{"formula": "Ga₄N₃P", "sg": "P3m1, no. 156", "xc": "DFT-r2SCAN", "energy of formation [eV per atom]": -0.4}
{"formula": "Ge2SeTe", "sg": "Cm", "case": "+3.6% shear strain between [100] and [010]", "xc": "SCAN", "remark": "doubtful: a label or description may not fit the structure that was computed", "theoretical band gap [eV]": 0.4}
{"formula": "Zr₃Si₃N₈", "sg": "R3, no. 146", "xc": "PET-OMat-S+D3(BJ) (machine-learned potential)", "lowest optical phonon at the zone centre (negative if imaginary) [cm⁻¹]": 105.4}
{"formula": "wurtzite boron nitride", "case": "biaxially strained by +1.5% in the (0001) plane", "xc": "non-SCC DFTB (tight binding)", "mean electron mass [electron masses]": 0.72}
{"formula": "thallium gallium sulfide (TlGaS₂)", "case": "two-dimensional crystal, +2% equibiaxial in-plane strain", "xc": "DFT-r2SCAN", "energy relative to the unstrained cell [meV/atom]": 5.931, "mean in-plane stress, positive in tension [N/m]": 1.607}
{"formula": "36R-zinc(II) sulfide", "measured": "ZnS (phase not stated): formation enthalpy -206 kJ/mol (298 K)", "xc": "DFT-r2SCAN", "energy of formation [eV per atom]": -1.0}
{"formula": "LuAP (LuAlO₃)", "sg": "R3c, no. 161", "case": "biaxially strained by +0.8% in the (0001) plane", "xc": "PET-MAD-S 1.6 (machine-learned potential)", "volume [Å³ per atom]": 10}
{"formula": "orthorhombic silicon diselenide", "case": "biaxially strained by +0.75% in the (001) plane", "xc": "r2SCAN+rVV10", "theoretical smallest direct gap [eV]": 2.238}
{"formula": "Hf2Zr2C3N", "sg": "R-3m", "xc": "DFT-PBE", "remark": "doubtful: it includes the strain energy of another functional's geometry", "energy of formation [eV per atom]": -1.2}
{"formula": "AgCdN", "sg": "P6₃/mmc, no. 194", "xc": "DFT-PBEsol", "theoretical band gap [eV]": 0.0}
{"formula": "CoNiSi4", "sg": "R-3m", "case": "+1% uniaxial strain along [1-100], other dimensions held", "xc": "DFT-PBEsol", "mean distance to the nearest neighbour [Å]": 2.285, "shortest distance from Ni to its first shell of neighbours [Å]": 2.306, "longest distance from Ni to its first shell of neighbours [Å]": 2.396}
{"formula": "L10 PdZn", "sg": "P4/mmm", "xc": "rVV10", "lowest optical phonon at the zone centre (negative if imaginary) [cm⁻¹]": 161.0}
{"formula": "Sn3Ge3N8", "sg": "R-3m", "xc": "DFT-PBEsol", "remark": "doubtful", "hole mass (harmonic mean over directions) [m_e]": 1.127}
{"formula": "Cu₂ZnZrS₄", "sg": "I4̄2m, no. 121", "case": "uniaxially strained by -2.25% along [001], zero transverse strain", "xc": "DFT-PBEsol", "theoretical smallest direct gap [eV]": 1.079}
{"formula": "ordered Hf₀.₅Zr₀.₅O₂", "sg": "P2₁/c, no. 14", "xc": "DFT (LDA)", "theoretical smallest direct gap [eV]": 3.616}
{"formula": "ordered In₀.₅Ga₀.₅P", "sg": "Pmn2₁, no. 31", "case": "under biaxial strain of -2.25% in the (001) plane, other dimensions fixed", "measured": "In0.5Ga0.5P (phase not stated): band gap 1.83 eV (p-type layer in tandem cell)", "xc": "HSE06@PBE", "theoretical band gap [eV]": 1.8}